{"compound": "the reaction cyclo[CH(SiCl2)CHCHCHCH]* → (Cp)* + SiCl2* on Si/Ti-terminated Ti5Si3(0001)", "method": "rev-vdW-DF2", "remark": "not checked against measurements; the program warned about an electronic state", "reaction energy for separately adsorbed reactants and products [eV]": -1.21}
{"compound": "the reaction CH3C(C)CH* → CH3CCH* + C* on Al/Ru-terminated RuAl(110)", "method": "rev-vdW-DF2", "remark": "not checked against measurements", "reaction energy for separately adsorbed reactants and products [eV]": -0.61}
{"compound": "the reaction Cu(hfac)(vtms)* → Cu(CF3C(O)CC(CF3)O)(vtms)* + H* on Al/Cu-terminated θ-CuAl2(101)", "system": "hfac: hexafluoroacetylacetonate, vtms: vinyltrimethylsilane, SiC5H12", "method": "r²SCAN+rVV10//rev-vdW-DF2", "remark": "this method puts whole depositions too far uphill; a bond is so stretched that an adsorbate may be little more than its pieces", "reaction energy for separately adsorbed reactants and products [eV]": 0.02}
{"compound": "reaction AlH(N(CH3)2)* → Al(N(CH3)2)* + H* on Al-terminated D023-ZrAl3(110)", "method": "r²SCAN+rVV10//rev-vdW-DF2", "remark": "this method puts whole depositions too far uphill", "reaction energy for separately adsorbed reactants and products [eV]": 0.28}
{"compound": "B–H bond cleavage in adsorbed BH on Pt(111), leaving B* and H*", "method": "r²SCAN+rVV10//rev-vdW-DF2", "remark": "not checked against measurements", "reaction energy for separately adsorbed reactants and products [eV]": 0.11}
{"compound": "pristine Nb(110) surface", "system": "reaction TiCl4 → TiCl3* + Cl* (dissociative adsorption), A = 1.23 nm² per surface cell", "method": "rev-vdW-DF2//r²SCAN+rVV10", "remark": "not checked against measurements; a structure isn't fully relaxed", "ΔE_rxn from the separated reactants to the product, at the most favourable site found [eV]": -4.19}
{"compound": "vitreous TeO2", "system": "reaction Te-O + HF → Te-F + H-O of one molecule with one Te-O bond, on average for 3 bonds taken as representative", "method": "r²SCAN+rVV10", "remark": "this method missed its lab check on reaction energies; a learned potential made the glass; many such bonds gave no path; at some sites the attacked bond doesn't fully break", "energy of the product minus that of the free molecule plus the empty glass [eV]": 0.01}
{"compound": "vitreous HfSiO4", "system": "reaction Si-O + H2S → Si-SH + H-O of one molecule with one Si-O bond, at a single 1.61 Å bond chosen to give a low transition state and a low product, with the attacked Si bonded to 4 O and the departing O bonded to 1 Si and 1 Hf at 137° to the bond", "method": "rev-vdW-DF2 on r²SCAN+rVV10 geometries", "remark": "the same calculation in r2SCAN+rVV10 missed its lab check on reaction energies; a learned potential made the glass; other bonds change too; the search is unsure in glasses with a metal; the attacked bond doesn't fully break", "energy of the product minus that of the free molecule plus the empty glass [eV]": -0.27}
{"compound": "the reaction Si2H6* → SiH3SiH2* + H* on Si-terminated NbSi2(10-12) precovered with 5.2 I per nm²", "system": "1.53 nm² cell", "method": "r²SCAN+rVV10//rev-vdW-DF2", "remark": "not checked against measurements; the surface itself rearranges; an adsorbed state may be short-lived; the layer rearranges into a higher form than its reference, and a lower one may exist", "reaction energy for separately adsorbed reactants and products [eV]": -0.69}
{"compound": "α-cristobalite SiO2(101) with 4.9 single silanols per nm²", "system": "reaction O-InEt2* + H2O → O-InEt(OH)* + C2H6 (co-reactant's ligand exchange; following O-H* + InEt3 → O-InEt2* + C2H6; the grafted In is bonded to one O and one OH of the surface), 1.63 nm² cell", "method": "rev-vdW-DF2//r²SCAN+rVV10", "remark": "not checked against measurements", "reaction energy with reactants and products at infinite separation [eV]": -0.38, "net energy change from isolated reactants to isolated products at the most favorable site examined [eV]": -0.86, "reaction energy ΔEr before product desorption, referenced to the separated reactants [eV]": -0.63, "E_des of the gas-phase product [eV]": 0.26}
{"compound": "fluorine-terminated bixbyite-type In2O3(111) with a F surface density of 3.4 nm⁻²", "system": "ligand transfer F* + SnCl4 → Cl* + SnFCl3, which hands Cl to a top In atom (originally bonded to 3 O and 3 F), surface area of 1.78 nm² per cell", "method": "RPBE//r²SCAN+rVV10", "remark": "not checked against measurements", "ΔE (separated reactants → separated products) [eV]": 0.12, "ΔE from separated reactants to adsorbed products, prior to desorption [eV]": 0.20, "desorption energy of the volatile product [eV]": -0.09}
{"compound": "amorphous SiOCN with 11% H (modelled as Si40O40N18C10H14)", "system": "reaction Si-N + HBr → Si-Br + H-N of one molecule with one Si-N bond, at one 1.78 Å bond picked as typical, with the attacked Si bonded to 1 O, 2 N and 1 C, and the leaving N to 3 Si at angles of 109° and 126° to the bond", "method": "r²SCAN+rVV10", "remark": "this method missed its lab check on reaction energies; the glass is a bond-switching model; the attacked bond doesn't fully break", "energy of the product minus that of the free molecule plus the empty glass [eV]": 0.70}
{"compound": "the reaction Al(CH3)Cl* → Al(CH3)* + Cl* on Al-terminated NiAl(100)", "method": "optB88-vdW//rev-vdW-DF2", "remark": "this method puts whole depositions too far uphill", "reaction energy for separately adsorbed reactants and products [eV]": -0.54}
{"compound": "CH3CH2CH2C* → CH3CH2CHC* + H* on the Ni/Si-terminated NiSi(010) surface (lattice parameters b < a < c)", "method": "optB88-vdW//rev-vdW-DF2", "remark": "not checked against measurements", "reaction energy for separately adsorbed reactants and products [eV]": -0.18}
{"compound": "the reaction Ir(cyclo[CCH2CH2CHCHCH2CH2CH])* → Ir* + cyclo[CCH2CH2CHCHCH2CH2CH]* on Ir(100)", "method": "rev-vdW-DF2", "remark": "this method puts whole depositions too far uphill", "reaction energy for separately adsorbed reactants and products [eV]": 0.47}
{"compound": "the reaction CH2CNHCH* → CH2CNHC* + H* on Ni(111)", "method": "r²SCAN+rVV10//rev-vdW-DF2", "remark": "not checked against measurements", "reaction energy for separately adsorbed reactants and products [eV]": 0.15}
{"compound": "vitreous GeSe2", "system": "reaction Ge-Se + HCl → Ge-Cl + H-Se of one molecule with one Ge-Se bond, attack on the Ge of an GeSe2 unit at one 2.44 Å bond chosen for a low saddle point, leaving Se shared by 2 Ge with a bridging angle of 94°", "method": "PBE0-D3(BJ) on r²SCAN+rVV10 geometries", "remark": "the same calculation in r2SCAN+rVV10 missed its lab check on reaction energies; a learned potential made the glass; the attacked bond doesn't fully break", "energy of the product minus that of the free molecule plus the empty glass [eV]": -0.09}
{"compound": "vitreous Si4O5N2", "system": "reaction Si-N + HCl → Si-Cl + H-N of one molecule with one Si-N bond, for one typical Si–N bond of length 1.71 Å, Si bound to 1 O and 3 N, departing N bound to 3 Si, Si–N–Si angles of 113° and 119° to this bond", "method": "r²SCAN on r²SCAN+rVV10 geometries", "remark": "the same calculation in r2SCAN+rVV10 missed its lab check on reaction energies; a learned potential made the glass; the attacked bond doesn't fully break", "energy of the product minus that of the free molecule plus the empty glass [eV]": 1.46}
{"compound": "bond cleavage in adsorbed CNH2 yielding CNH* + H* on the Mo/Si termination of tetragonal MoSi2(110)", "method": "rev-vdW-DF2", "remark": "not checked against measurements", "reaction energy for separately adsorbed reactants and products [eV]": 0.59}
{"compound": "vitreous Y2Si2O7", "system": "reaction Si-O + HF → Si-F + H-O of one molecule with one Si-O bond, on average for 2 bonds taken as representative", "method": "rev-vdW-DF2 on r²SCAN+rVV10 geometries", "remark": "the same calculation in r2SCAN+rVV10 missed its lab check on reaction energies; a learned potential made the glass; the search is unsure in glasses with a metal; many such bonds gave no path", "energy of the product minus that of the free molecule plus the empty glass [eV]": 0.55}
{"compound": "HfSi(210) surface reaction SiH3OCH3* → SiH2OCH3* + H* (Si-terminated slab, cell edges b < c < a)", "method": "r²SCAN+rVV10//rev-vdW-DF2", "remark": "not checked against measurements", "reaction energy for separately adsorbed reactants and products [eV]": -0.09}
{"compound": "the reaction MoO2(acac)2* → MoO2(CH3C(O)CHC(CH2)O)(acac)* + H* on Mo(321)", "system": "acac: acetylacetonate", "method": "RPBE//rev-vdW-DF2", "remark": "this method puts whole depositions too far uphill", "reaction energy for separately adsorbed reactants and products [eV]": -0.70}
{"compound": "reaction SiH3CH3* → SiH2CH3* + H* on Ru/Si-terminated CsCl-type RuSi(110) with 3.1 PF3 per nm² preadsorbed", "system": "in-plane cell area 0.97 nm²", "method": "optB88-vdW//rev-vdW-DF2", "remark": "not checked against measurements; it may split as it lands", "reaction energy for separately adsorbed reactants and products [eV]": -0.17}
{"compound": "amorphous SiO2 with one OH group to six Si (modelled as Si36O75H6)", "system": "reaction Si-OH + H2S → Si-SH + H2O of one molecule with one Si-OH bond, at one 1.61 Å bond picked as typical, with the attacked Si bonded to 4 O, and the leaving O to 1 H and 1 Si at an angle of 120° to the bond", "method": "r²SCAN+rVV10", "remark": "this method missed its lab check on reaction energies; the glass is a bond-switching model", "energy of reaction (referenced to the free gas and pristine glass, with the byproduct desorbed to the gas phase, negative when favorable) [eV]": 0.68}